Formula	Case	Functional	Remark	Result
gaseous OsOF4⁻	doublet, anion of: tetrafluorooxoosmium	ωB97X-D3(BJ)	-	Os–O interatomic distance 1.683 Å; minimum Os–F distance between central atom and ligand 1.884 Å; largest Os–F separation between centre and ligand 1.971 Å; minimum F-Os-F angle 87 degrees; largest fluorine–osmium–fluorine bond angle 168 degrees; smallest F–Os–O valence angle 96 degrees
gaseous OsOF	name: fluorooxoosmium	ωB97X-D3(BJ)	-	Os–O interatomic distance 1.640 Å; Os–F interatomic distance 1.847 Å; F–Os–O angle 180 degrees
gaseous OsO	-	PBE0-D3(BJ)	spin-orbit coupling is treated only roughly; a ground state's spin is unsure	Os-O bond distance, center to ligand 1.702 Å; IAO partial charge of the central Os atom 0.65 e; QTAIM atomic charge q(Os) at the central atom 0.76 e
gaseous OsO3	-	PBE0-D3(BJ)	-	Os-O bond distance, center to ligand 1.677 Å; IAO partial charge of the central Os atom 1.65 e; QTAIM atomic charge q(Os) at the central atom 2.19 e